TiSi2 (Fddd), cleavage on the (110) plane, C54 structure, axes b < a < c, cut between atomic planes 0.72 Å apart, with Si outermost on both sides; RPBE on rescaled r2SCAN geometries (remark: not checked against measurements; may be of another magnetic state); relaxed work of separation (both faces together, in the 1×1 cell) 3.36 J/m²; rigid work of separation (both faces together, unrelaxed) 4.31 J/m²; peak traction (in rigid separation, estimated at r2SCAN's peak opening) 28.1 GPa
Cl-terminated α-cristobalite SiO₂(101) (4.9 Cl nm⁻²), etch step (*O)3SiCl + HF(g) + HF(g) → (*O)3SiF + HCl(g) + HF(g) (HF replacing Cl, with a second HF as the proton's relay), 1.63 nm² cell; HSE06-D3(BJ)//r2SCAN+rVV10 with a CCSD(T) cluster correction (remark: not checked against measurements); co-adsorption energy of both molecules before reaction (negative if bound) -0.43 eV; reaction energy (from the separated reactants to the separated products) -0.53 eV; reaction energy (from the separated reactants to the adsorbed products, before desorption) -0.96 eV; desorption energy of both gaseous products 0.43 eV
the gas-phase reaction WCl4 + NH3 → WCl3(NH2) + HCl; transition-state theory on ωB97M-V//PBE0-D3(BJ) (remark: not checked against measurements; the barrier from the reactants' complex may be much higher); log10 of the rate per molecule in s⁻¹ under 100 Pa of the co-reactant (200 °C) -1.7; log10 of the rate per molecule in s⁻¹ under 100 Pa of the co-reactant (300 °C) -0.8; log10 of the rate per molecule in s⁻¹ under 100 Pa of the co-reactant (400 °C) -0.1
pristine (-111) facet of monoclinic-phase HfO₂, ordered monolayer of the thiol C11H24OS (R-SH → RS* + H*, R = 11-hydroxyundecyl, H* on a surface anion), 2.29 molecules per nm², 1 per cell; BEEF-vdW on rev-vdW-DF2 geometries (remark: not checked against measurements); reaction energy per molecule (from the uncoated surface and the gas, negative if favourable) -1.82 eV
aqueous cleavage of the Si-N bond of Si(NH2)2F-NHSiH3 (a cluster model of silicon nitride) by acetic acid, 3 further explicit waters, etchant at 1 mol/L, associative path; PBE0-D3(BJ)/SMD//B3LYP-D4 (remark: this method missed its lab check); Gibbs energy of the reactant complex relative to the separated reactants (25 °C) 17.4 kJ/mol; Gibbs energy of the first transition state relative to the separated reactants (Si-O forms, 25 °C) 32.0 kJ/mol; Gibbs energy of the first intermediate relative to the separated reactants (adduct, 25 °C) -1.2 kJ/mol; Gibbs energy of the second intermediate relative to the separated reactants (adduct, 25 °C) -22.8 kJ/mol; Gibbs energy of the third transition state relative to the separated reactants (2 H transfers, 25 °C) -17.7 kJ/mol; Gibbs energy of the third intermediate relative to the separated reactants (adduct, 25 °C) -37.6 kJ/mol
reaction [Cu(H₂O)₄]⁺ + HS⁻ ⇌ [Cu(HS)(H₂O)] + 3 H₂O in aqueous solution, ligand, in any protonation state: sulfide; r2SCAN-D4/SMD//B3LYP-D4 with no outer waters (remark: the same calculation in ωB97M-V/SMD missed its lab check; the method's mean absolute error on like measurements is 8.8 log units); log10 of the binding constant at 25 °C 21.7
(0001) surface of ruthenium with every fcc hollow occupied by one hydrogen atom, C atom (in C2H3; bonded to H and C, and to 3 Ru of the surface) of reacted C2H2 (turned into C2H3 (with H from the slab, on Ru)), coverage 0.99 per nm²; r2SCAN ΔSCF on r2SCAN+rVV10 geometries (remark: other products may be lower); core-level C 1s binding energy (from the Fermi level, calibrated to one measured line) 283.92 eV
bare copper(100), HfCl4 adsorbed on a full inhibitor layer of (dimethylamino)trimethylsilane (bound by SiMe3(NMe2) → SiC5H14N* + ½ H2; 2.0 per nm²), less one molecule per cell,, 1.01 nm² cell; r2SCAN+rVV10 (remark: not checked against measurements); molecular adsorption energy (negative if bound) -1.88 eV
SiHCl₃ + N₂H₄ → SiCl₃NHNH₂ + H₂ TS (protolysis, gas phase), singlet path; ωB97X-D3(BJ); Si-H distance (breaking bond) 1.78 Å; Si-H Mayer bond order (breaking bond) 0.51; H-N distance (breaking bond) 1.28 Å; H-N Mayer bond order (breaking bond) 0.41; Si-N distance (forming bond) 1.84 Å; Si-N Mayer bond order (forming bond) 0.94
amorphous indium gallium zinc oxide with an atomic ratio of In:Ga:Zn = 3:1:1, O atom (bonded to 1 In, 1 Ga and 2 Zn at 1.92 to 2.17 Å), defect-free, quenched sample 2; r2SCAN with semicore states (remark: such values missed their lab check; a learned potential made the glass); quadrupole coupling C_Q of ¹⁷O -2.32 MHz
a-In₂O₃, O atom (bonded to 3 In at 2.12 to 2.19 Å), defect-free, quenched sample 1; r2SCAN with semicore states (remark: such values missed their lab check; a learned potential made the glass); quadrupole coupling C_Q of ¹⁷O 4.31 MHz
NH* + O* → OH* + N* on the Si-terminated IrSi(011) surface (b < a < c); harmonic transition-state theory on r2SCAN+rVV10//rev-vdW-DF2 (remark: the same calculation in rev-vdW-DF2 missed its lab check on barriers); log10 of the forward rate constant in s⁻¹ (200 °C, per site at unit coverages) 11.7; log10 of the forward rate constant in s⁻¹ (300 °C, per site at unit coverages) 11.9; log10 of the forward rate constant in s⁻¹ (400 °C, per site at unit coverages) 12.1; log10 of the backward rate constant in s⁻¹ (300 °C, per site at unit coverages) 9.0
Al(Me-amd)I adsorbed on Al-terminated θ-CuAl2(001), Me-amd: N,N'-dimethylacetamidinate; r2SCAN+rVV10//rev-vdW-DF2 (remark: the same calculation in rev-vdW-DF2 missed its lab check); formation energy (against Al(s), CH4(g), NH3(g), HI(g) and H2(g)) 1.18 eV
tungsten film strained to the in-plane lattice constant of bare ZrN(100); rev-vdW-DF2 (remark: the same calculation in r2SCAN+rVV10 missed its lab check on wetting); energy per atom to add monolayer 1 from the unstrained bulk metal (negative if it wets) 2.62 eV; energy per atom to add monolayer 2 from the unstrained bulk metal -1.05 eV; energy per atom to add monolayer 3 from the unstrained bulk metal 0.47 eV; change in surface energy from the first monolayer, against the bulk metal 4.01 J/m²; binding energy per atom of the first monolayer against free atoms (positive if bound) 6.11 eV
β-Si3N4(0001) with 6.0 NH2 and 6.0 NH per nm², reaction N-H* + SiH2(NHtBu)2 → N-SiH(NHtBu)2* + H2 (first ligand exchange), 1.50 nm² cell; HSE06-D3(BJ)//r2SCAN+rVV10 (remark: r2SCAN+rVV10 missed its lab check on barriers; a higher saddle may lie on the way); activation barrier (from the adsorbed state) 1.34 eV; transition-state energy (relative to the separated reactants) 0.64 eV; reverse barrier (from the adsorbed products) 1.87 eV; overall barrier (largest rise from any state to a later one, desorption included) 1.34 eV
substitutional Cu at the Mo site 4.1 Å below the Si-terminated Mo₃Si(110) surface; BEEF-vdW on rescaled rev-vdW-DF2 geometries (remark: the same calculation in rev-vdW-DF2 missed its lab check on pure metals); substitution energy (Cu taken from solid Cu, Mo returned to solid Mo) 1.75 eV
a-AlF₃, ligand transfer F* + Hhfac → hfac* + HF, which hands hfac to a top Al atom (originally bonded to 5 F), 1.39 nm² cell; transition-state theory on rev-vdW-DF2//r2SCAN+rVV10 (remark: r2SCAN+rVV10 missed its lab check on barriers; a higher saddle may lie on the way; a lower path may exist; one site of one small amorphous model; the barrier may be largely the molecule's release from another site; the products lie above the transition state); log10 of the rate constant of crossing the barrier in s⁻¹ (from the adsorbed state, 150 °C) -6.0; log10 of the rate constant of crossing the barrier in s⁻¹ (from the adsorbed state, 250 °C) -2.3; log10 of the rate constant of crossing the barrier in s⁻¹ (from the adsorbed state, 350 °C) 0.3
bare Si(100), with buckled dimers (p(2×2)), O atom (bonded to C, and to Si of the surface; O-C 1.20 Å, O-surface Si 1.95 Å) of intact adsorbed Mo(CO)6, coverage 0.85 per nm²; r2SCAN+rVV10 (remark: at best metastable, as a reacted form is lower); height above the adsorbate-free surface's top heavy atom 1.3 Å
a-InGaZnO₄, Zn atom (neighbours O at 1.93, 1.98, 2.07 and 2.14 Å; nearest metal Ga at 3.06 Å; 2.06 Å from the defect) at an O vacancy (charge +2; the missing O was bonded to 1 Ga and 3 Zn; nearest metals Zn at 2.1 Å, Zn at 2.1 Å, Ga at 2.1 Å, Zn at 2.3 Å and Ga at 3.1 Å); HSE06 on r2SCAN geometries (remark: such values missed their lab check; a learned potential made the glass); quadrupole coupling C_Q of ⁶⁷Zn -15.0 MHz; field-gradient asymmetry η 0.83
Mo(110) with one threefold-site O atom per two top-layer Mo atoms (2×1 periodicity), O atom (in CO; bonded to C) of reacted tricarbonyl(2,3-dimethylbutadiene)ruthenium (split into C8H10O2Ru (on Mo and O) and CO (on Mo)), coverage 0.89 per nm²; PBEsol ΔSCF on r2SCAN+rVV10 geometries (remark: its lab check passed, but had no case like this; other products may be lower); core-level O 1s binding energy (from the Fermi level, calibrated to one measured line) 531.42 eV
gas-phase reaction ZnMe(OtBu) → ZnMe(OH) + Me2C=CH2; ωB97M(2)//PBE0-D3(BJ) (remark: not checked against measurements); activation enthalpy at 298 K (one step) 252.4 kJ/mol
Ia-3 phase of In₂O₃ in which hydrogen substitutes for 4.17% of the oxygen atoms (1.9×10²¹ dopants per cm³), periodic array of neutral dopants, at the undoped r2SCAN lattice, no spin-orbit coupling; LAK on r2SCAN geometries (remark: not checked against measurements); number of free electrons per dopant 1
Gd- and Ta-codoped o-HfO₂ (Pca2₁), Gd at 12.5% and Ta at 12.5% of the cation sublattice, stress-free, one quasi-random Hf24Gd4Ta4O64 cell; r2SCAN+rVV10; effective coordination number of O 3.3; mean bond length of O 2.128 Å
Sc₂RuIn (P4/mmm); TASK (remark: not checked against measurements); product ρλ of resistivity and mean free path (constant mean free path, along a) 24.4 ×10⁻¹⁶ Ω m²; product ρλ of resistivity and mean free path (constant mean free path, along c) 12.3 ×10⁻¹⁶ Ω m²; product ρλ of resistivity and mean free path (constant mean free path, averaged over directions) 18.4 ×10⁻¹⁶ Ω m²
a (110) superlattice of perovskite SrTiO3 and LaAlO3, 1 and 1 cation planes in turn, stress-free, space group Pmma, pseudocubic axes a ≤ b; r2SCAN+rVV10 (remark: not checked against measurements); lattice constant a 3.833 Å; lattice constant b 3.833 Å; lattice constant c 3.853 Å; volume per formula unit 56.62 Å³; mean bond angle at the anions that join octahedra 170.3 degrees; largest deviation of a cell angle from 90° 0.1 degrees
the (10-13)[1-210] symmetric tilt grain boundary in hcp Zr; DFT-r2SCAN (remark: this method missed its lab check); grain boundary energy 0.324 J/m²; excess volume per area 0.00 Å
sinoite (disilicon dinitride oxide), Al_{Si}-v_{O} pair, charge 0, spin 1/2, about C1 symmetry, nucleus: Si with 1 O at 1.62 Å and 3 N at 1.72 to 1.74 Å, 3.02 Å from the atom with the most spin; PBEsol on HSE06 geometries (remark: this charge is never the stable one); net spin on the atom (in its Voronoi cell) 0.007 electrons
4H-SiC (P63mc) with a substitutional Sb concentration of 1.0×10²¹/cm³ (2.08% of Si lattice sites), periodic array of neutral dopants, site beside 4 C (hexagonal), at the undoped r2SCAN lattice, site symmetry 3m, no spin-orbit coupling; LAK on r2SCAN geometries (remark: the same calculation in HSE06 missed its lab check; another form is close in energy, and other methods may prefer it); calculated change in the band gap (undoped host with as many electrons in jellium) -0.025 eV; optical effective mass (undoped host with as many electrons in jellium) 0.441 m_e; unscreened plasma energy (undoped host with as many electrons in jellium) 1.77 eV
gaseous ZrCl2(OSiH3), name: dichloro(siloxo)zirconium; ωB97M-V//ωB97X-D3(BJ) (remark: not checked against measurements); adiabatic electron affinity 1.18 eV
nitrided SiO2 on Si0.75Ge0.25(110) strained to Si, Ge atom (bonded to 2 Si at 2.39 Å and 2 Ge at 2.44 Å; 8.4 Å into the Si0.75Ge0.25 from the interface) in a stack; r2SCAN ΔSCF on HSE06 geometries (remark: atoms' shifts narrowly missed their lab check; one small model of the interface); core-level Ge 2p binding-energy shift (relative to the mean line inside the Si0.75Ge0.25) 0.05 eV
aqueous conversion of [Co(H3SiO4)(H2O)5]⁺ (octahedral, quartet, ligand bound by 1 O, protonated at O ×3) to [Co(H3SiO4)(H2O)4]⁺ (trigonal bipyramidal, quartet, ligand bound by 1 O, protonated at O ×3), balanced by liquid water; ligand, in any protonation state: silicate; r2SCAN-D4/SMD//B3LYP-D4 with no outer waters (remark: not checked against measurements); standard Gibbs energy change at 25 °C 18.2 kJ/mol
silicon-rich hydrogenated amorphous silicon nitride (SiN:H) with 13% H (modelled as Si52N56H16), reaction Si-N + HF → Si-F + H-N of one molecule with one Si-N bond, at one 1.75 Å bond picked as typical, with the attacked Si bonded to 4 N, and the leaving N to 3 Si at angles of 118° and 127° to the bond; PBE0-D3(BJ) on r2SCAN+rVV10 geometries (remark: not checked against measurements; the glass is a bond-switching model); energy of the molecule beside the bond before it reacts (relative to the free gas and the empty glass) -0.56 eV